First-principles data

At the HSE06-D3(BJ)//r2SCAN+rVV10 level, the reaction WF5* + H2 → WHF4* + HF on amorphous SiO2 surface of 4.1 OH/nm² carrying the O-WF5* product of the WF6 step O-H* + WF6 → O-WF5* + HF (1.45 nm² supercell) (remark: not checked against measurements; one patch of a glass that a learned potential made; the reference surface relaxed to a lower form; the slab has a lower form) shows an activation energy E_a referenced to the adsorbed state of 1.68 eV, a transition-state level, with the zero of energy at the separated reactants of 1.61 eV, an energy of the adsorbed products relative to the separated reactants of 1.07 eV, a reaction energy between isolated reactants and isolated products of 1.25 eV, an annealed-surface reaction energy, separated reactants to separated products of 1.16 eV and a desorption energy of the gaseous by-product of 0.19 eV.

According to ωB97M-V//r2SCAN+rVV10, the reaction Ge2H6(g) + H* → GeH3* + GeH4(g) (exchange with a surface group; the molecule's Ge atom gives one of its own H atoms to the leaving group, and takes the surface's) at a surface Si atom on biaxially strained H-covered Si(001)-(2×1), ε = +3.0% (2.51 nm² surface cell) (remark: not checked against measurements) has an E_a (relative to the adsorbed state) of 1.84 eV, a ΔE‡ measured from the infinitely separated reactants of 1.31 eV, a reverse activation barrier measured from the adsorbed final state of 1.69 eV and an effective energy barrier including the desorption step (largest climb from any state to any later state) of 1.84 eV.